HSE06 gives CaGe4O9 [C2, monoclinic] a calculated direct band gap of 5.17 eV.

G₀W₀@r2SCAN (with r2SCAN's spin-orbit coupling added) gives AlSe [R-3m] a calculated min. direct gap (G0W0, incl. SOC) of 3.45 eV and a lowest direct bandgap relative to the fundamental bandgap (one-shot GW with spin-orbit interaction) of 1.28 eV.

the Bethe-Salpeter equation for an X-ray absorption spectrum (on r2SCAN's bands) predicts that barium zirconium fluoride (BaZrF6) [Cmme, orthorhombic] (remark: at one of F's 2 sites) has a σ_abs at the first F K-edge XAS peak (BSE) of 0.67 Mb.

PBEsol gives Pd3Sn4 [C2/m] a compression modulus of 109 GPa.

the Bethe-Salpeter equation for an X-ray absorption spectrum (on r2SCAN's bands) gives ordered Mg0.125Zn0.875O [P3m1, trigonal] a σ_abs at the first O K-edge XAS peak (BSE) of 1.80 Mb.

HSE06 predicts that langasite-type NbAl3Ca3Si2O14 has a largest eigenvalue of the HSE06 κl tensor at 300 K of 1.90 W m-1 K-1.

r2SCAN+U predicts that BaV2O10P2 [P2_1/c, monoclinic] has a formation energy from the elements of -2.7 eV atom⁻¹.

r2SCAN gives B2 ZrRu [Pm-3m] a mass density of 9.22 g/cm^3, a decomposition energy (negative if stable) of -222 meV atom⁻¹ and a N(EF) of 0.24 per eV per atom.

HSE06 gives Cs2BaTe2O6 [R-3m, rhombohedral] a calculated direct band gap of 4.84 eV.

r2SCAN gives InAlTe3 [Cc] a compression modulus of 24 GPa.

r2SCAN gives Sc4SiN3 [P6_3/mmc, hexagonal] a degree of current spin polarization (negative when minority-spin dominated) of 0.00 %, a smallest principal value of the plasma frequency tensor of 1.57 eV, an intraband plasma frequency maximised over crystal directions of 3.96 eV, a resistivity–mean free path product of 28.5 10⁻¹⁶ Ω m², a ρλ along the best axis of 20.8 10⁻¹⁶ Ω m² and a ρλ along the worst axis of 108.1 10⁻¹⁶ Ω m².

the Bethe-Salpeter equation for an X-ray absorption spectrum (on r2SCAN's bands) gives SiTeS [C2/m] a σ_abs at the first S K-edge XAS peak (BSE) of 0.24 Mb.

HSE06 gives GePN3 [Cc, monoclinic] a magnetic moment per atom of 0.0 μB/atom.

Meep, on r2SCAN gives intermetallic Mg2Pb [P-62m, hexagonal] a wire-grid polarizer extinction ratio at 248 nm of 17.5 dB and an optical transmission through the wire-grid polarizer (WGP) at 248 nm of 52 %.

r2SCAN gives V8O [I4/mmm] a mass density of 6.25 g/cm^3, a decomposition energy (negative if stable) of 11 meV atom⁻¹, an E_coh per atom of 5.00 eV atom⁻¹ and a N(EF) of 0.90 per eV per atom.

r2SCAN gives calcium gallium nitride (Ca3GaN3) [P6_3/m, hexagonal] a mean atomic volume of 16 Å³ per atom.